DFT results

bromellite (beryllium monoxide), V_O defect, charge +2, atom: Be with 3 O at 1.54 to 1.55 Å, 2.1 Å from the defect by HSE06 ΔSCF on r2SCAN geometries (remark: such values missed their lab check, which had only other elements) → Be 1s core-electron binding energy shift (ΔCEBE) relative to the pristine lattice 1.85 eV